crystal  space group  method  E_form [eV/atom]  measured
Li2SiO3  Cmc2_1, orthorhombic  DFT (r2SCAN)  -2.78  formation enthalpy -1648.5 kJ/mol (298 K)